Computed values

We ran DFT (PBEsol) on Cu2MgSnTe4 [P-42m] and found that its bulk modulus is 49 GPa.

We ran r2SCAN meta-GGA on ordered Mg0.5Hg0.25Zn0.25S [I-42m] and found that its bulk modulus is 64 GPa.

When N3VZr2 [Immm] is calculated with MACE-MPA-0 (machine-learned potential), the bulk modulus is 223 GPa.

When Al3Ti5 [Fmmm] is calculated with MACE-MPA-0 (machine-learned potential), the bulk modulus is 121 GPa.

We ran DFT (PBEsol) on Mo2Ta [P4/mmm] and found that its bulk modulus is 259 GPa.

We ran DFT (PBEsol) on B6CrV2 [P6/mmm] and found that its bulk modulus is 278 GPa.

When PdAu3Al [C2/m] is calculated with EAM (force field), the bulk modulus is 145 GPa.

When Cd2P3PbSbSn [P1] is calculated with PET-MAD-S 1.6 (machine-learned potential), the bulk modulus is 53 GPa.

We ran DFT (PBEsol) on Y2ZnIn [P4/mmm] and found that its bulk modulus is 67 GPa.

We ran PET-OMat-S+D3(BJ) (machine-learned potential) on Cd2P4Sr3 [C2/m] and found that its bulk modulus is 53 GPa.

We ran SevenNet-0+D3(BJ) (machine-learned potential) on Cl4FHLa2 [C2/m] (remark: doubtful: it relaxed to a cell whose proportions differ from the given one's by over 8%) and found that its bulk modulus is 35 GPa.

When SrPtAl2 [R-3m] is calculated with DFT (PBEsol), the bulk modulus is 66 GPa.